Calculated properties

[r2SCAN+rVV10] chalcopyrite MgGeAs2(100)/orthorhombic AlInN2(100) [wurtzite (11-20)] stack: work of separation = 1.61 J/m², shortest distance across = 1.93 Å, interface dipole = 1.46 eV
[r2SCAN+rVV10] Fm-3m Ar(100) on R-3c Ga2O3(01-12): work of separation = 0.19 J/m², shortest distance across = 3.14 Å, interface dipole = -0.33 eV
[r2SCAN+rVV10] Fm-3m HfN(100) on Pmmn Cu3Ge(100): work of separation = 2.26 J/m², shortest distance across = 2.81 Å, contact potential = -2.66 eV
[r2SCAN+rVV10] α-Al(100)/t-HfO2(001) stack (remark: this method failed a lab check: work of separation): work of separation = 1.08 J/m²
[r2SCAN+rVV10] M'-type GdTaO4(001)/orthorhombic GeF2(100) stack: work of separation = 0.75 J/m², shortest distance across = 1.83 Å, interface dipole = -0.05 eV
[r2SCAN+rVV10] cubic CaTe(100)/t-ZrO2(001) stack: work of separation = 0.63 J/m², shortest distance across = 2.31 Å, interface dipole = -0.30 eV
[r2SCAN+rVV10] F-43m CuCl(100) on F-43m ZnS(100), fit 2: work of separation = 1.65 J/m², shortest distance across = 2.16 Å, interface dipole = -0.64 eV
[r2SCAN+rVV10] K(110)/YOF(0001) stack (remark: this method failed a lab check: a work of adhesion's change between two substrates): work of separation = 0.20 J/m², work of adhesion (at most twice the metal's surface energy) = 0.20 J/m², contact angle = 61 degrees